Calculated properties

Calculations on NbSTe (F-43m) with DFT (r2SCAN) yield a DOS within ~0.4 eV of EF of 0.661 states/eV per atom.
With PET-OMAD-S (machine-learned potential), we obtain for Cd3BeSe3Te (P3m1) a lowest zone-center optical phonon frequency (negative if imaginary) of 28.13 cm⁻¹.
With DFT (PBEsol), we obtain for MnCoGa2 (I4/mmm) (-2.25% uniaxial strain along [001], other dimensions held) (remark: doubtful) an elastic strain energy of 3.867 meV atom⁻¹.
Calculations on orthorhombic ordered Sn2.25Si0.75O4 (C222, No. 21) (+3% (001) biaxial strain) with DFT (r2SCAN) yield a distance from Si to its farthest first-shell neighbor of 1.876 angstrom and an out-of-plane strain ε⊥ for the (001) orientation of -0.950 %.